Simulation summary

monoclinic HfO$_2$ (No. 14), complex of the hydrogen interstitial and a scandium dopant on a hafnium site, net spin 1 μB at charge -1 and 0 μB at charge -2 / HISS (remark: one charge is never the lowest (negative U); the pair isn't bound at some charges; one vibration describes it poorly; such values missed their lab check) / electron–phonon coupling strength (Huang–Rhys factor) in charge state -1, from the geometry of charge state -2: 20 / ħΩ (charge -1, -1/-2 configuration coordinate): 102 meV / electron–phonon coupling strength (Huang–Rhys factor) in charge state -2, from the geometry of charge state -1: 62 / ħΩ (charge -2, -1/-2 configuration coordinate): 55 meV
α-quartz SiO2 (P3221), Sn on Si's site, net spin 0 μB at charge 0 and 1 μB at charge -1 / DD-r2SCAN (remark: the same atoms are lower as another defect; one vibration describes it poorly; such values missed their lab check) / electron–phonon coupling strength (Huang–Rhys factor) in charge state 0, from the geometry of charge state -1: 94 / ħΩ (charge 0, 0/-1 configuration coordinate): 22 meV / electron–phonon coupling strength (Huang–Rhys factor) in charge state -1, from the geometry of charge state 0: 58 / ħΩ (charge -1, 0/-1 configuration coordinate): 27 meV / PL band width W(0 K) for hole capture by the -1 state: 0.65 eV